Calculated properties

1. sulvanite-type Cu3VTe4, temperature: 600, bands: hse06, carriers: electrons, doping: 19: strained cells' levels (r2SCAN, without spin-orbit coupling) electrons' deformation potential 1.2 eV
2. monoclinic Cu2ZnSiTeS3 (Cm): strained cells' levels (r2SCAN, without spin-orbit coupling) electrons' deformation potential 5.3 eV
3. trigonal Ge2Te3 (P-31m), temperature: 600, bands: hse06, carriers: electrons, doping: 19: strained cells' levels (r2SCAN, without spin-orbit coupling) electrons' deformation potential 2.3 eV
4. monoclinic CsCu2NbTe4 (C2), temperature: 300, bands: hse06, carriers: electrons, doping: 19: strained cells' levels (r2SCAN, without spin-orbit coupling) electrons' deformation potential 0.5 eV
5. monoclinic Au2SbAsTe2 (P21): strained cells' levels (r2SCAN, without spin-orbit coupling) electrons' deformation potential 2.3 eV
6. monoclinic Pd3SnO8 (P2): strained cells' levels (r2SCAN, without spin-orbit coupling) electrons' deformation potential 4.5 eV
7. tetragonal Mg3BN3 (P4/mmm): strained cells' levels (r2SCAN, without spin-orbit coupling) electrons' deformation potential 4.7 eV
8. triclinic Si2Te3 (P1), temperature: 900, bands: hse06, carriers: electrons, doping: 19: strained cells' levels (r2SCAN, without spin-orbit coupling) electrons' deformation potential 1.1 eV
9. cubic Ag3Sn2Ge3P6 (I-43m), temperature: 900, bands: hse06, carriers: electrons, doping: 19: strained cells' levels (r2SCAN, without spin-orbit coupling) electrons' deformation potential 1.9 eV
10. orthorhombic BaHgCdSb2 (Pnma), temperature: 600, bands: hse06, carriers: electrons, doping: 19: strained cells' levels (r2SCAN, without spin-orbit coupling) electrons' deformation potential 3.2 eV
11. InSbSe (Pnma), temperature: 600, bands: hse06, carriers: electrons, doping: 19: strained cells' levels (r2SCAN, without spin-orbit coupling) electrons' deformation potential 2.7 eV
12. Au3InO6 (C2/m): strained cells' levels (r2SCAN, without spin-orbit coupling) electrons' deformation potential 4.8 eV
13. cubic AcP (Fm-3m), temperature: 600, bands: hse06, carriers: electrons, doping: 19: strained cells' levels (r2SCAN, without spin-orbit coupling) electrons' deformation potential 5.4 eV
14. monoclinic Sb2Te3 (C2/m): strained cells' levels (r2SCAN, without spin-orbit coupling) electrons' deformation potential 1.3 eV
15. monoclinic In2Se3 (Cc), temperature: 600, bands: hse06, carriers: electrons, doping: 19: strained cells' levels (r2SCAN, without spin-orbit coupling) electrons' deformation potential 2.6 eV
16. Cd2ZnAsI3 (Pm): strained cells' levels (r2SCAN, without spin-orbit coupling) electrons' deformation potential 4.0 eV
17. rhombohedral TlInSe2 (R-3m), temperature: 600, bands: hse06, carriers: electrons, doping: 19: strained cells' levels (r2SCAN, without spin-orbit coupling) electrons' deformation potential 1.8 eV
18. AuAlTe2 (Ibam), temperature: 600, bands: hse06, carriers: electrons, doping: 19: strained cells' levels (r2SCAN, without spin-orbit coupling) electrons' deformation potential 0.6 eV
19. Sb2TeSe2 (R3m), temperature: 600, bands: hse06, carriers: electrons, doping: 19: strained cells' levels (r2SCAN, without spin-orbit coupling) electrons' deformation potential 4.5 eV
20. cubic Ba2PtTe (Fm-3m), temperature: 600, bands: hse06, carriers: electrons, doping: 19: strained cells' levels (r2SCAN, without spin-orbit coupling) electrons' deformation potential 3.0 eV
21. MgAs2Te2Se2 (R-3m), temperature: 300, bands: hse06, carriers: electrons, doping: 19: strained cells' levels (r2SCAN, without spin-orbit coupling) electrons' deformation potential 2.2 eV
22. monoclinic AgMgGaSe3 (Cm): strained cells' levels (r2SCAN, without spin-orbit coupling) electrons' deformation potential 4.1 eV
23. tetragonal HgCdAs2P2 (P41), temperature: 600, bands: hse06, carriers: electrons, doping: 19: strained cells' levels (r2SCAN, without spin-orbit coupling) electrons' deformation potential 4.6 eV
24. hexagonal CsSnSb (P63mc), temperature: 600, bands: hse06, carriers: electrons, doping: 19: strained cells' levels (r2SCAN, without spin-orbit coupling) electrons' deformation potential 2.5 eV
25. cubic BiRhTe (P213), temperature: 600, bands: hse06, carriers: electrons, doping: 19: strained cells' levels (r2SCAN, without spin-orbit coupling) electrons' deformation potential 2.4 eV
26. orthorhombic RhIrS3 (Pca21), temperature: 600, bands: hse06, carriers: electrons, doping: 19: strained cells' levels (r2SCAN, without spin-orbit coupling) electrons' deformation potential 3.5 eV
27. orthorhombic SnGeS2 (Cmcm): strained cells' levels (r2SCAN, without spin-orbit coupling) electrons' deformation potential 3.8 eV
28. orthorhombic Cu3TaTe2Se2 (Cmm2), temperature: 900, bands: hse06, carriers: electrons, doping: 19: strained cells' levels (r2SCAN, without spin-orbit coupling) electrons' deformation potential 1.6 eV
29. monoclinic ZnAs (P21/c), temperature: 300, bands: hse06, carriers: electrons, doping: 19: strained cells' levels (r2SCAN, without spin-orbit coupling) electrons' deformation potential 3.1 eV
30. SbAsTe3 (C2/m): strained cells' levels (r2SCAN, without spin-orbit coupling) electrons' deformation potential 1.8 eV
31. monoclinic AuSbTe (C2/c), temperature: 600, bands: hse06, carriers: electrons, doping: 19: strained cells' levels (r2SCAN, without spin-orbit coupling) electrons' deformation potential 1.8 eV
32. half-Heusler TiNiSn: strained cells' levels (r2SCAN, without spin-orbit coupling) electrons' deformation potential 0.5 eV